1. FeGa (Pnma): r²SCAN computed band-gap energy 0.00 eV
2. HgNiSe2 (P21/c): r²SCAN+rVV10 computed band-gap energy 0.00 eV
3. Ca2SnS4 (P21/m), spin-paired calculation: r²SCAN+rVV10 computed band-gap energy 0.07 eV; vs lab value: Ca2SnS4 (orthorhombic): band gap = 2.32 eV
4. Ag2PtMoTe6 (P-1): r²SCAN+rVV10 computed band-gap energy 0.00 eV
5. CsScGeSe4 (I-4): r²SCAN+rVV10 computed band-gap energy 2.48 eV
6. GeMoO4 (P2/c): HSE computed band-gap energy 1.09 eV
7. SnSe3 (P21/m): r²SCAN+rVV10 computed band-gap energy 0.00 eV
8. KNaAg2(NO3)2F2 (Imm2): HSE computed band-gap energy 3.26 eV